Computed values

wurtzite Al0.75Sc0.25N doped with 2.08% Gd on the cation sites, zero external stress, random alloy modelled by one Al35Sc12GdN48 SQS; r2SCAN meta-GGA (remark: the same calculation in r2SCAN+rVV10 missed its lab check); electromechanical coupling kt²: 14.5 %
amorphous InGaZnO4 of low density (5.24 g/cm³), O atom (bonded to 2 In and 1 Ga; to 1 In, 1 Ga and 1 Zn without the defect; 3.19 Å from the defect) at an O vacancy (charge +2; the missing O was bonded to 2 In and 2 Zn; nearest metals In at 2.0 Å, Zn at 2.2 Å, Zn at 2.3 Å, Ga at 3.4 Å and Ga at 3.8 Å); r2SCAN meta-GGA (remark: such values missed their lab check; a learned potential made the glass; includes a lasting rearrangement of the glass); quadrupole coupling C_Q of ¹⁷O: 4.34 MHz; field-gradient asymmetry η: 0.47
gaseous BiF2⁻, triplet, anion of: bismuth difluoride; ωB97X-D3(BJ) (remark: a ground state's spin is unsure); Bi-F distance (center to ligand): 2.230 Å; F-Bi-F angle: 180 degrees
Y3Os (Pnma), r2SCAN structure, axes c < a < b; r2SCAN with spin–orbit coupling; product ρλ of resistivity and mean free path (constant mean free path, along a): 41.3 ×10⁻¹⁶ Ω m²; product ρλ of resistivity and mean free path (constant mean free path, along b): 44.0 ×10⁻¹⁶ Ω m²; product ρλ of resistivity and mean free path (constant mean free path, along c): 35.1 ×10⁻¹⁶ Ω m²; product ρλ of resistivity and mean free path (constant mean free path, from the conductivity's mean over directions): 39.8 ×10⁻¹⁶ Ω m²